Formula & Symmetry & System & Method & Remark & Result \\
\hline
Mg1 O6 Sc2 Sn1 & R3 & - & SevenNet-l3i5 (machine-learned potential) & without LO-TO splitting & ω$_{max}$(Γ) 617 cm⁻¹ \\
Au1 Cu9 Sn2 & P4/mmm & lattice fixed to that of Pd$_9$AuSn$_2$ & BLYP & - & DOS within ~0.4 eV of E$_F$ 0.328 states/eV per atom \\
Cr2 Nb1 O8 Ti1 & C222 & - & SOGGA & - & calculated energy band gap 0.00 eV \\
Ag5 Al1 Pd3 & Imm2 & (010) biaxial strain, ε = -2.4% & optB88-vdW & - & DOS within ~0.2 eV of E$_F$ 0.270 states/eV per atom \\
Ag1 Ba2 Fe2 N3 & Cc & - & HSE06 & - & average volume per atom 18.3 Å³ per atom \\
Ag3 Au1 Ti3 & Cmmm & - & r2SCAN & - & magnetic moment per atom 0.10 μB per atom \\
Al3 Bi2 In4 P5 & R3m & lattice fixed to that of In$_4$Ga$_3$P$_5$Bi$_2$ & PBEsol & - & DOS within ~0.4 eV of E$_F$ 0.336 states/eV per atom \\
Pt4 S6 Se4 Sn1 & P3m1 & under 0.5 GPa & r²SCAN+rVV10 & - & average volume per atom 20.2 Å³ per atom \\
Co1 Rb1 S2 & R$\bar{3}$m & - & PBEsol & - & C$_{33}$ 114.6 GPa; C$_{44}$ 39.46 GPa; ν$_{VRH}$ 0.257; longitudinal sound velocity v$_l$ (polycrystalline) 5.303 km s⁻¹; transverse acoustic velocity v$_T$ in polycrystalline form 3.033 km s⁻¹; Debye temperature from elastic constants 378.5 K \\
Rh1 Sc2 V3 & R$\bar{3}$m & - & OFR2 & - & average volume per atom 16.1 Å³ per atom \\
3R-MoS2 & R3m & +4.5% shear strain between [11-20] and [0001] & HSE06+D3 & - & calculated energy band gap 1.57 eV \\
Ag3 Bi1 Na1 Rb2 Sb1 & R3m & - & PET-OMat-S (machine-learned potential) & - & average volume per atom 36.4 Å³ per atom \\
MgLiCuSnSTe3 & P1 & - & LDA & - & formation energy -0.53 eV per atom \\
Bi2 Ni9 Zn1 & P4/mmm & - & r2SCAN & - & average volume per atom 12.7 Å³ per atom \\
C$_6$H$_6$N$_2$O$_4$S & Cc & - & rVV10 & - & calculated energy band gap 2.51 eV \\
S3 W2 & P2$_1$/m & (001) biaxial strain, ε = -0.5% & MVS & - & calculated energy band gap 0.00 eV \\